DFT results

LaLuTa2N4O2 (Fmm2) by vdW-DF-cx → mean electron effective mass 0.44 m_e